Computed values

PBEsol, for the best-conducting or the mean polarisation predicts that SrCaPt (space group #216) (wavelength: 633, thickness: 10) (remark: above a zero of ε1 at 0.29 eV that is too damped to count) has an energy of the lowest-lying plasmon mode for the most conducting or the mean polarization of 2.79 eV.
r2SCAN, for the best-conducting or the mean polarisation predicts that CaCu2Ge2 (space group #139) has an energy of the lowest-lying plasmon mode for the most conducting or the mean polarization of 15.01 eV.
r2SCAN, for the best-conducting or the mean polarisation gives SrPdHg2 (space group Cmcm) an energy of the lowest-lying plasmon mode for the most conducting or the mean polarization of 9.36 eV.
r2SCAN, for the best-conducting or the mean polarisation gives Na2Li2Cu4S5 (space group #119) an energy of the lowest-lying plasmon mode for the most conducting or the mean polarization of 1.67 eV.
r2SCAN, for the best-conducting or the mean polarisation predicts that LiPdSn4 (space group #140) has an energy of the lowest-lying plasmon mode for the most conducting or the mean polarization of 14.03 eV.
r2SCAN, for the best-conducting or the mean polarisation gives Cs6HgC48 (space group P6/mmm) an energy of the lowest-lying plasmon mode for the most conducting or the mean polarization of 2.31 eV.
r2SCAN, for the best-conducting or the mean polarisation gives RaAg2 (space group #191) (wavelength: 633, thickness: 10) an energy of the lowest-lying plasmon mode for the most conducting or the mean polarization of 7.43 eV.
r2SCAN, for the best-conducting or the mean polarisation gives TlNbTe2 (space group #187) (wavelength: 633, thickness: 10) an energy of the lowest-lying plasmon mode for the most conducting or the mean polarization of 1.17 eV.
r2SCAN+rVV10, for the best-conducting or the mean polarisation gives Nb4C2SCl2 (space group #160) an energy of the lowest-lying plasmon mode for the most conducting or the mean polarization of 2.77 eV.
PBEsol, for the best-conducting or the mean polarisation predicts that NaNiAs (space group P4/nmm) (wavelength: 633, thickness: 10) has an energy of the lowest-lying plasmon mode for the most conducting or the mean polarization of 16.05 eV.
PBEsol, for the best-conducting or the mean polarisation gives PdCu4Al2 (space group I4/mmm) (wavelength: 800, thickness: 10) (remark: above a zero of ε1 at 4.67 eV that is too damped to count) an energy of the lowest-lying plasmon mode for the most conducting or the mean polarization of 16.09 eV.
r2SCAN, for the best-conducting or the mean polarisation gives BaZnPb3 (space group Pm-3m) an energy of the lowest-lying plasmon mode for the most conducting or the mean polarization of 8.63 eV.
r2SCAN+rVV10, for the best-conducting or the mean polarisation predicts that BaAc2Te3S3 (space group Pmmn) has an energy of the lowest-lying plasmon mode for the most conducting or the mean polarization of 2.63 eV.
r2SCAN+rVV10, for the best-conducting or the mean polarisation predicts that RbZn2Bi2 (space group I4/mmm) has an energy of the lowest-lying plasmon mode for the most conducting or the mean polarization of 1.65 eV.
r2SCAN+rVV10, for the best-conducting or the mean polarisation predicts that NaTe3 (space group Cmcm) has an energy of the lowest-lying plasmon mode for the most conducting or the mean polarization of 4.63 eV.
r2SCAN, for the best-conducting or the mean polarisation predicts that NaPt4In4 (space group R-3m) has an energy of the lowest-lying plasmon mode for the most conducting or the mean polarization of 11.68 eV.